Calculated properties

- ZrSnSe₄ (P4̄m2): GGA-PBE density of states N(E) averaged over approximately E_F ± 0.2 eV 0.197 states/eV per atom
- VPtTe₄ (P2/m), +1.5% equibiaxial strain in (100): LDA density of states N(E) averaged over approximately E_F ± 0.2 eV 0.712 states/eV per atom, near-E_F spin polarization 54.70 %, largest atomic spin magnetic moment 1.642 Bohr magnetons
- LaTe₃ (Cmcm), +2% uniaxial strain parallel to [010]: LAK density of states N(E) averaged over approximately E_F ± 0.2 eV 0.185 states/eV per atom
- Ta₃Nb₃CN₂ (P3m1), -0.75% equibiaxial strain in (0001): GGA-PBEsol density of states N(E) averaged over approximately E_F ± 0.2 eV 0.376 states/eV per atom, E_strain 2.377 meV per atom, mean in-plane normal stress in the tension-positive convention -3.513 GPa
- fcc Ir: GGA-PBE density of states N(E) averaged over approximately E_F ± 0.2 eV 0.951 states/eV per atom, mean carrier speed at the Fermi energy 7.674 10⁵ m/s, VRH shear modulus G 221.0 GPa, E_VRH 547.9 GPa, c11 585.2 GPa, c12 233.6 GPa; vs experiment: shear modulus 210 GPa (fcc, 293 K), Young's modulus 528 GPa (fcc, 293 K), C11 590 GPa (fcc), C12 242 GPa (single crystal, 300 K)
- dyscrasite (Ag₃Sb) (Pmm2), ε = +1.6% along [100], all other strain components zero: GGA-PBEsol density of states N(E) averaged over approximately E_F ± 0.2 eV 0.280 states/eV per atom, mean carrier speed at the Fermi energy 9.173 10⁵ m/s, E_strain 1.836 meV per atom, uniaxial normal stress (compression negative) 1.840 GPa
- CaGe (Cmcm): GGA-PBE density of states N(E) averaged over approximately E_F ± 0.2 eV 0.435 states/eV per atom, mean carrier speed at the Fermi energy 4.240 10⁵ m/s
- PdSTe (P3m1): PBE+D3(BJ) density of states N(E) averaged over approximately E_F ± 0.2 eV 0.419 states/eV per atom, Drude ħω_p (rms average over x, y and z) 4.821 eV, in-plane Drude plasma frequency 5.032 eV, ħω_p,c 4.370 eV, direction-averaged resistivity scaling figure of merit (ρ_0λ) 14.28 10⁻¹⁶ Ω m², in-plane ρλ product 13.38 10⁻¹⁶ Ω m²
- Ag₃Pt (Pm3̄m): GGA-PBE (remark: doubtful) density of states N(E) averaged over approximately E_F ± 0.2 eV 0.284 states/eV per atom
- WC-type MoN (P6̄m2), -2% uniaxial strain parallel to [11̄00]: GGA-PBEsol density of states N(E) averaged over approximately E_F ± 0.2 eV 0.528 states/eV per atom, mean carrier speed at the Fermi energy 6.491 10⁵ m/s, E_strain 7.217 meV per atom, uniaxial normal stress (compression negative) -11.66 GPa
- LiPt7 (Fm-3m), +0.8% uniaxial strain along [110]: r²SCAN density of states N(E) averaged over approximately E_F ± 0.2 eV 1.071 states/eV per atom, E_strain 0.657 meV per atom, uniaxial normal stress (compression negative) 1.788 GPa
- BaIn4Si3 (P4/mmm), +2.4% uniaxial strain along [100]: revPBE density of states N(E) averaged over approximately E_F ± 0.2 eV 0.481 states/eV per atom, E_strain 0.616 meV per atom, uniaxial normal stress (compression negative) 0.227 GPa
- Ga₂CO (P3m1): r²SCAN density of states N(E) averaged over approximately E_F ± 0.2 eV 0.104 states/eV per atom
- CuO, two-dimensional (2D) nanosheet, at the lattice parameters of SnO: WC density of states N(E) averaged over approximately E_F ± 0.2 eV 0.425 states/eV per atom
- BaRuO₂Se (P4/mmm), under 15 GPa: GGA-PBEsol density of states N(E) averaged over approximately E_F ± 0.2 eV 0.829 states/eV per atom, near-E_F spin polarization 7.28 %
- FeNi (R3̄m): GGA-PBEsol density of states N(E) averaged over approximately E_F ± 0.2 eV 0.920 states/eV per atom, mean carrier speed at the Fermi energy 3.423 10⁵ m/s, near-E_F spin polarization -60.25 %, largest atomic spin magnetic moment 2.584 Bohr magnetons; vs experiment: Fe0.5Ni0.5 (alloy, Fm-3m): ordered moment 2.6 μB (for Fe, neutron diffraction and magnetometry)
- MgHg₂PAs (P3m1): GGA-PBE density of states N(E) averaged over approximately E_F ± 0.2 eV 0.248 states/eV per atom
- ZrSiTe (P4/nmm): r²SCAN+rVV10 (remark: doubtful: it relaxed to a cell whose proportions differ from the given one's by over 8%) density of states N(E) averaged over approximately E_F ± 0.2 eV 0.199 states/eV per atom
- Ga₂B₃N₄P (R3m): PBE+D3(BJ) density of states N(E) averaged over approximately E_F ± 0.2 eV 0.147 states/eV per atom
- TaCo₂ (Fd3̄m), +1% equibiaxial strain in (111): LDA density of states N(E) averaged over approximately E_F ± 0.2 eV 1.472 states/eV per atom, near-E_F spin polarization -12.08 %, largest atomic spin magnetic moment 0.282 Bohr magnetons
- Fe₂PBr (R3̄m), under 6 GPa: GGA-PBEsol (remark: doubtful) density of states N(E) averaged over approximately E_F ± 0.2 eV 0.495 states/eV per atom, near-E_F spin polarization -58.77 %
- HfZrN₂ (P6̄m2): GGA-PBE density of states N(E) averaged over approximately E_F ± 0.2 eV 0.260 states/eV per atom
- HfSnS₂Te₂ (P3m1), +1% equibiaxial strain in (0001): optB88-vdW density of states N(E) averaged over approximately E_F ± 0.2 eV 0.255 states/eV per atom
- RePd₉ (P6̄m2), at the lattice parameters of ReRu₉: LDA density of states N(E) averaged over approximately E_F ± 0.2 eV 1.675 states/eV per atom